DFT results

[DFT (LDA)] Pb2ZrTiO6 (Pmm2) (remark: doubtful): direction-averaged hole mass m_h (harmonic mean) = 0.481 m_0
[SCC-DFTB (tight binding)] cubic diamond (carbon), at 2 GPa: direction-averaged hole mass m_h (harmonic mean) = 0.438 m_0 [expt.: C (diamond, Fd-3m) at ambient pressure: hole mass 0.75 m_e (298 K)]